First-principles data

the ligand-exchange equilibrium [Ta(C2H3O2)(OH)5]⁻ + C2H4O2 ⇌ [TaO(C2H3O2)2(OH)2(H2O)]⁻ + H2O in water (ligand, in any protonation state: acetate) was studied in ωB97M-V/C-PCM//B3LYP-D4 with no outer waters (remark: not checked against measurements, and ωB97M-V/SMD's mean absolute error on binding constants is 9.3 log units), where its logarithmic equilibrium constant log K at 25 °C equals 1.3.